{"compound": "indium orthovanadate-III", "system": "+1.5% shear strain between [010] and [001]", "method": "GW (G0W0@r2SCAN)", "theoretical smallest direct gap [eV]": 5.482}
{"compound": "AlAuTi", "space_group": "#194", "method": "DFT (r2SCAN)", "volume [Å³/atom]": 16.2}